First-principles data

Formula & Case & Functional & Remark & log10(net TOF / s⁻¹) at 150 °C, without competing reactions & log10(net TOF / s⁻¹) at 250 °C, without competing reactions & log10(net TOF / s⁻¹) at 350 °C, without competing reactions & log10(net TOF / s⁻¹) at 450 °C, without competing reactions \\
\hline
OH-terminated α-cristobalite SiO$_2$(101) (single silanols, 4.9 OH/nm²) & reaction aniline → NHPh* + H* (by N-H scission, opening one of the surface's Si-O bonds), 1.63 nm² supercell, gas pressure 10 Pa & transition-state theory on optB88-vdW//r2SCAN+rVV10 & r2SCAN+rVV10 missed its lab check on sticking probabilities; the product can fall back, so it assumes a further step that takes 1 s; with estimated vibrations & -22.2 & -20.8 & -19.8 & -19.1 \\